First-principles data

With r2SCAN, we obtain for GeSb4Se4 [P-3m1] (remark: doubtful: it includes the strain energy of another functional's geometry) a ΔEf of -0.17 eV atom⁻¹.
Calculations on the (100) surface of HfTiZnGa [I-4m2] (thickness t = 4.1 Å) with HSE06 (remark: doubtful: it includes the strain energy of another functional's geometry) yield a surface formation energy of 1.79 J/m².
With r2SCAN, we obtain for a neutral Al-on-Cu antisite in CrCuAl [P4/nmm] (24-atom cell, from the pure elements) a formation energy of 0.33 eV.
Calculations on Ag8In2Ga [C2/m] with PBEsol yield an electronic density of states near the Fermi level (within about 0.4 eV) of 0.274 states/eV per atom and an alloy formation enthalpy from the C2/m parent compounds Ag8In3 and Ag8Ga3 of 4.832 meV/atom.